DFT results

LDA on r2SCAN+rVV10 geometries predicts that a substrate-free Hf0.5Zr0.5O2 film with a thickness of 6 cation layers, cut parallel to the (001) plane of the polar Pca21 crystal (polar axis c, Hf and Zr in alternate planes, 1×2 cell, with 2 × (OH⁻ added on the positive face and H⁺ added on the negative face), doped with 1 N for O and 1 F for O per 53 Å² cell, dopants in the outermost cation layer at the polarization's negative face) (remark: not checked against measurements; sensitive to the arrangement of H) has a change in vacuum-level discontinuity on dopant incorporation (surface with positive polarization charge minus surface with negative polarization charge) of -0.85 eV.
r2SCAN+rVV10 predicts that Si2Cl6 on the bare copper (100) surface (adsorbed as the whole molecule, 0.99 per square nanometre) (remark: at best metastable, as a reacted form is lower in r2SCAN+rVV10) has a substrate deformation energy E_def,sub of 0.00 eV, a ΔE_def of the adsorbate of 0.08 eV, an adsorbate-surface interaction energy E_int at the adsorbed geometry of -0.83 eV and an adsorption energy contribution from nonlocal vdW correlation of -0.58 eV.
r2SCAN gives Si (Fd-3m) with O on 0.781% of the Si sites (3.9×10²⁰ cm⁻³) (periodic array of neutral dopants, at the undoped r2SCAN lattice, site symmetry mm2, no spin-orbit coupling) (remark: not checked against measurements) a doping shift ΔEv of the lowest-energy component of the split VB edge of -0.067 eV, a SW of the lowest VBM sublevel of 58 %, a doping-induced shift of the second-lowest VBM-derived level of 0.013 eV and a share of the valence-band-edge spectral weight in the second-lowest split level of 32 %.
HSE06-D3(BJ)//r2SCAN+rVV10 predicts that the reaction Mg(C5H5)2(g) + H* → MgC5H5* + C5H6(g) (exchange with a surface group; the molecule's C atom bonds to the surface group's H atom, and the rest of the molecule stays on the surface) at a surface P atom on H-covered, 2×2-reconstructed GaP(001) surface (dimers with one H each, 1.18 nm² simulation cell) (remark: not checked against measurements) has an activation energy from the adsorbed state of 0.74 eV, a transition-state energy relative to the separated reactants of -0.22 eV, a backward barrier from the adsorbed products of 0.15 eV and a max(Ej − Ei) over all states i and later states j of the reaction path, including the desorbed state of 0.92 eV.
r2SCAN + Boltzmann transport gives rocksalt lutetium monosulfide (remark: this method missed its lab check; the phonons aren't converged) a phonon-limited electrical resistivity at 295 K of 26.2 μΩ·cm and a phonon-limited electrical resistivity at 373 K of 33.4 μΩ·cm.
r2SCAN with a full core hole predicts that an O atom (of a hydroxyl; neighbours In at 2.25 Å (which has 5 O), In at 2.27 Å (5 O), In at 2.51 Å (7 O); H at 0.979 Å; 0.98 Å from the defect) at interstitial H (charge +1; as a hydroxyl; nearest metals Zn at 2.5 Å, In at 2.5 Å, In at 2.8 Å, In at 2.9 Å and Ga at 2.9 Å) in amorphous In-Ga-Zn oxide (In:Ga:Zn = 3:1:2) (1 eV broadening, energy scale calibrated to ZnO's measured peak) (remark: not checked against measurements; a learned potential made the glass) has a σ_peak (O K-edge absorption, 1st of 2 peaks) of 1.04 Mb and an O K-edge XANES peak height (absolute cross section, 2nd of 2 peaks) of 1.04 Mb.
DD-r2SCAN + one-dimensional multiphonon theory with HSE06 coupling gives a Ba substitutional on Zr in monoclinic zirconium dioxide (space group P21/c) (total magnetic moment 1 μB for q = -1 and 0 μB for q = -2) (remark: one charge is never the lowest (negative U); the host also self-traps holes; from an extrapolated curve; near or past the s-wave limit, so it only shows fast capture; depends on where the coupling is taken; such values missed their lab check badly, and real capture can be far faster) a hole capture cross-section σp at room temperature via direct multiphonon emission, defect charge q = -2 before capture of 9.5e-15 cm².
harmonic transition-state theory on r2SCAN+rVV10//rev-vdW-DF2 gives the reaction Ir(MeCp)(chd)* + H* → Ir(chd)* + MeCpH* on Ir(100) (MeCpH: 1-methylcyclopentadiene, chd: 1,3-cyclohexadiene) (remark: the same calculation in rev-vdW-DF2 missed its lab check on barriers; an adsorbate's ring lies on the surface, and has nearly left its metal; the saddle is only one stage's, and another may be higher; the barrier may be far too high, as the path may not begin at the reactant's lowest pose; DFT didn't follow the whole path) a log10(kf/s⁻¹) at 200 °C, per site at unit coverages of -0.5, a log10(kf/s⁻¹) at 300 °C, per site at unit coverages of 1.9 and a log10(kf/s⁻¹) at 400 °C, per site at unit coverages of 3.6.
r2SCAN predicts that an H atom (neighbours In at 1.79 Å (which has 4 O), Zn at 1.84 Å (3 O); nearest O at 2.52 and 2.52 Å) at an O vacancy holding one H (charge -1; as H on metal; the missing O was bonded to 2 In and 2 Zn; nearest metals Zn at 1.7 Å, In at 1.8 Å, Zn at 2.0 Å, In at 2.4 Å and In at 3.5 Å) in amorphous phase of In-Ga-Zn-O with 2:1:3 cation stoichiometry (remark: such values missed their lab check, which had only other elements; a learned potential made the glass; it may ionize in a larger cell; metals trap two of the electrons, and in HSE06 such forms are almost never as stable as charge +1) has a ²H quadrupole coupling constant C_Q of 0.056 MHz and a η (EFG) of 0.45.
ωB97M-V/SMD//B3LYP-D4 with no outer waters gives the aqueous conversion of [Cd(C3H3O4)(H2O)5]⁺ (octahedral, singlet, ligand bound by 1 carboxyl O, protonated at carboxyl O) to [Cd(C3H3O4)(H2O)4]⁺ (octahedral, singlet, ligand bound by 2 carboxyl O, protonated at carboxyl O) (balanced by liquid water; ligand, in any protonation state: malonate) (remark: not checked against measurements) a ΔG°(25 °C) of 6.6 kJ/mol.
HISS predicts that an As-vacancy defect near the Al2O3–In0.5Ga0.5As(001) (cation-terminated) interface (distance into In0.5Ga0.5As from interface 1 of 2.0 Å, interface 1 being the upper (001) face of In0.5Ga0.5As with cation termination, against Al2O3, neighbours 2 Ga + 2 In) (remark: one site in one model; one charge is only metastable; includes a wider rearrangement of the stack; not converged with the cell's size; the same calculation in HSE06 missed its lab check) has a defect transition level (-1/-3) above EV of In0.5Ga0.5As of 1.89 eV and a defect transition level (-2/-3) above EV of In0.5Ga0.5As of 1.53 eV.
transition-state theory on r2SCAN+rVV10 predicts that a single hydrogen adatom on a bare ZrN(100) surface (remark: this method missed its lab check on barriers; the program warned about an electronic state) has a rate constant k_hop(25 °C) per path, easiest direction of 1.1e+08 s⁻¹, a rate constant k_hop(100 °C) per path, easiest direction of 1.1e+09 s⁻¹, a rate constant k_hop(250 °C) per path, easiest direction of 1.4e+10 s⁻¹ and a rate constant k_hop(400 °C) per path, easiest direction of 5.6e+10 s⁻¹.